Computed values

We ran ωB97X-D3(BJ) on gaseous CCl3O⁻ (singlet, anion of: trichloromethoxy radical) and found that its zero-point energy is 0.291 eV, its lowest harmonic wavenumber is 216 cm-1 and its highest harmonic wavenumber is 1716 cm-1. We ran HSE06 ΔSCF on r2SCAN+rVV10 geometries on a Cl atom (bonded to In; accepting an H bond from O; one of 3 alike) of intact adsorbed InCl3 on hydroxylated α-Al2O3(0001) slab carrying 15.3 bridging OH groups per square nanometer of surface (surface coverage 0.73 nm⁻²) (remark: its lab check passed, but had no case like this) and found that its core-level Cl 2p3/2 binding energy (from the vacuum level of the adsorbate-free surface, calibrated to one measured line) is 202.42 eV. We ran B2GP-PLYP-D3(BJ)//ωB97X-D3(BJ) on gaseous Si(iBu)F2 (name: difluoro(isobutyl)silicon) (remark: not checked against measurements) and found that its vertical ionization energy is 8.45 eV, its adiabatic ionization energy is 7.06 eV, its vertical electron affinity is 0.85 eV and its anion vertical detachment energy is 2.17 eV. We ran DFT-r2SCAN on an H atom (of a hydroxyl; nearest O at 0.983 and 1.92 Å; its O has Ga at 1.88 Å (which has 4 O), Ga at 1.99 Å (5 O)) at interstitial H (charge +1; as a hydroxyl; nearest metals Ga at 2.4 Å, Ga at 2.5 Å, Ga at 2.7 Å, Ga at 3.1 Å and Ga at 3.3 Å) in non-crystalline Ga2O3 (remark: such values missed their lab check, which had only other elements; a learned potential made the glass; includes a lasting rearrangement of the glass) and found that its quadrupole coupling C_Q of ²H is 0.237 MHz and its field-gradient asymmetry η is 0.10. When the reaction O-H* + MoO2Cl2 → O-MoO2Cl* + HCl at a full inhibitor layer of acetic acid (bound by AcOH + OH* → C2H3O2* + H2O; 3.4 per nm²), less one molecule per cell, on non-crystalline SiO2 with 4.1 surface OH groups per square nanometer (cell footprint 1.45 nm², gas pressure set to 10 Pa) is calculated with transition-state theory on r2SCAN+rVV10 (remark: not checked against measurements; one patch of a glass that a learned potential made; the separated products may be too high; the slab has a lower form; with estimated vibrations), the Arrhenius activation energy of desorption of the gaseous product (400 °C) is 0.39 eV, the log10 of the prefactor of desorption of the gaseous product in s⁻¹ (400 °C) is 15.4 and the log10 of the rate constant of desorption of the gaseous product in s⁻¹ (400 °C) is 12.5. We ran scalar-relativistic Hartree-Fock on an isolated neutral H–Au atom pair (lowest-energy electronic solution found, vs. two non-interacting atoms) (remark: not checked against measurements) and found that its interaction energy (0.3 Å apart) is 525.8 eV, its interaction energy (0.35 Å apart) is 362.6 eV, its interaction energy (0.4 Å apart) is 256.5 eV, its interaction energy (0.45 Å apart) is 184.2 eV, its interaction energy (0.5 Å apart) is 133.9 eV and its interaction energy (0.6 Å apart) is 72.68 eV. We ran DFT-PBEsol on Hf0.5Zr0.5O2:Sr (Pca2₁, 6.25% cation-site substitution, 3.12% of O sites vacant for charge balance) ((001) film, 0% biaxial strain, Hf15Zr15Sr2O62 SQS cell, single domain, axis 1 = long axis, axis 3 ∥ P (fluorite reference)) (remark: not checked against measurements) and found that its piezoelectric constant d33,f of a clamped film (along its normal) is -4.03 pm/V. We ran one-shot HSE06 on r2SCAN+rVV10 orbitals and geometries on a wurtzite AlN (10-10) slab model (space group P63mc, 6 cation layers, no substrate) (no adsorbates) (remark: not checked against measurements; the k-mesh can miss a band edge) and found that its electron affinity (from the bulk band edge, mean of both faces) is 1.22 eV. We ran DFT-r2SCAN on a single interstitial Cu atom in a-SiO2 (q = 0, mean over supercells) (remark: not checked against measurements; a learned potential made the glass) and found that its barrier to migrate 10 Å from its lowest site is 0.59 eV. We ran RPBE on a single Si adatom on Mo(110) (remark: not checked against measurements) and found that its adsorption energy from the free atom (negative if bound) is -5.143 eV. We ran PBE0-D3(BJ)/SMD//B3LYP-D4 with no outer waters on the aqueous conversion of [Ca(NH3)(H2O)7]²⁺ (square antiprismatic, singlet) to [Ca(NH3)(H2O)5]²⁺ (octahedral, singlet) (mass-balanced with liquid-phase water) (remark: not checked against measurements) and found that its standard Gibbs energy change at 25 °C is 1.1 kJ/mol. When gaseous SH is calculated with ωB97M-V//PBE0-D3(BJ), the ground-state spin multiplicity is 2. We ran DFT-r2SCAN on interstitial Cl in RhAl (Pm-3m) (most stable site, Cl next to 2 Al and 4 Rh) (remark: rough, from a coarse k-mesh) and found that its relaxation volume is 27.2 Å³. We ran rev-vdW-DF2 on an C atom at an interstitial site inside a suspended 1T-SnS2 monolayer and found that its most stable charge with Fermi level in mid gap is 1 e. We ran ωB97M-V with measured sublimation enthalpies on the reaction Rh(CH2CHCH2)3(g) + 3/4 CH3CH2OH(g) → Rh(s) + 3 CH3CHCH2(g) + 3/4 CH2CO(g) (remark: this method missed its lab check) and found that its reaction enthalpy at 298 K is -1.08 eV. We ran LAK on r2SCAN geometries on an In atom (neighbours O at 2.06, 2.07, 2.11 and 2.30 Å; H at 1.79 Å; nearest metal Ga at 3.04 Å; 1.79 Å from the defect) at an O vacancy holding two H (charge +2; as one H on metal and a hydroxyl; the missing O was bonded to 2 In and 2 Zn; nearest metals In at 2.0 Å, In at 2.2 Å, Zn at 2.2 Å, Zn at 2.3 Å and Ga at 3.4 Å) in low-density amorphous structure of InGaZnO4 at 5.24 grams per cubic centimetre (remark: such values missed their lab check, which had only other elements; a learned potential made the glass) and found that its quadrupole coupling C_Q of ¹¹⁵In is -148 MHz and its field-gradient asymmetry η is 0.50. We ran ωB97M-V/C-PCM//B3LYP-D4 on the aqueous cleavage of the Si-N bond of Si(OH)3-NHSiF3 (a cluster model of silicon nitride) by H3PO4 (3 further explicit waters, etchant at 1 mol/L, associative path) (remark: this method missed its lab check) and found that its Gibbs energy of the reactant complex relative to the separated reactants (25 °C) is 12.4 kJ/mol, its Gibbs energy of the first transition state relative to the separated reactants (Si-O forms, 25 °C) is 39.7 kJ/mol, its Gibbs energy of the first intermediate relative to the separated reactants (adduct, 25 °C) is 29.3 kJ/mol, its Gibbs energy of the second transition state relative to the separated reactants (H transfer, 25 °C) is 55.0 kJ/mol, its Gibbs energy of the second intermediate relative to the separated reactants (adduct, 25 °C) is 34.9 kJ/mol and its Gibbs energy of the third transition state relative to the separated reactants (H transfer, 25 °C) is 74.2 kJ/mol. We ran DFT-r2SCAN on an In atom (neighbours O at 2.07, 2.07, 2.16, 2.19 and 2.37 Å; nearest metal In at 3.31 Å; 2.62 Å from the defect) at an O vacancy (charge +1; the missing O was bonded to 4 In; nearest metals In at 2.1 Å, In at 2.2 Å, In at 2.6 Å, In at 2.6 Å and In at 3.7 Å) in amorphous indium gallium zinc oxide with an atomic ratio of In:Ga:Zn = 3:1:1 (remark: a learned potential made the glass; it may ionize in a larger cell; this form is never the stable one in HSE06) and found that its net s spin on the atom (in its PAW sphere) is 0.005 electrons, its net p spin on the atom (in its PAW sphere) is 0.001 electrons and its net d spin on the atom (in its PAW sphere) is 0.001 electrons. We ran PBEsol ΔSCF on r2SCAN+rVV10 geometries on a C atom (bonded to 3 H and O) of intact adsorbed MeOH on hydroxylated monoclinic HfO2(-111) surface (2.3 terminal OH/nm², 2.3 bridging OH/nm²) (surface coverage 0.76 nm⁻²) (remark: not checked against measurements) and found that its core-level C 1s binding-energy shift (relative to C bonded to 3 H and O in gaseous MeOH) is -1.01 eV. When the reaction between adsorbed Ru(acac)3 and one O adatom that leaves Ru(CH3C(O)CHC(CH2)O)(acac)2 and OH bound to Ru(0001) (acac: acetylacetonate) is calculated with rev-vdW-DF2 (remark: this method puts whole depositions too far uphill; an adsorbed state has a lower form, perhaps behind a barrier; close to its periodic image, so may depend on the cell's size), the reaction energy (each species adsorbed separately) is -1.18 eV. We ran RPBE//rev-vdW-DF2 on *CH3CH(CH3)NC(CH3)O + *O → *CH3C(CH3)NC(CH3)O + *OH on Cu(111) and found that its activation barrier from the separately adsorbed reactants is 0.83 eV. When a free-standing (001) film of 2 cation layers cut from monoclinic (P21/c) Hf0.5Zr0.5O2 (Hf and Zr in alternate planes, with 2 H2O taken up on each face per 27 Å² cell) is calculated with LDA on r2SCAN+rVV10 geometries (remark: the same calculation in r2SCAN+rVV10 missed its lab check), the surface energy (mean of both faces, relative to the crystal and free H2O at 0 K) is -0.38 J/m2 and the energy change from the bare film (per H2O taken up, negative if favorable) is -2.034 eV. When the etch step CF3I(g) → CF3 (on 1 O and 1 Ti) + I (on 1 Ti) (CF3I breaking its C-I bond) on (110) face of rutile TiO2 without adsorbates (1.15 nm² surface cell) is calculated with HSE06-D3(BJ)//r2SCAN+rVV10 (remark: not checked against measurements; sensitive to the slab's thickness), the activation barrier (from the adsorbed state) is 2.22 eV, the transition-state energy (relative to the separated reactants) is 1.48 eV, the reverse barrier is 3.60 eV and the overall barrier (largest rise from any state to a later one) is 2.22 eV. When an O atom (bonded to H and C, and to W of the surface; donating an H bond to O) of intact adsorbed hexafluoroacetylacetone (enol) on adsorbate-free W (110) facet (surface coverage 0.88 nm⁻²) is calculated with RPBE ΔSCF on r2SCAN+rVV10 geometries (remark: its lab check passed, but had no case like this), the core-level O 1s binding energy (from the Fermi level, calibrated to one measured line) is 532.80 eV.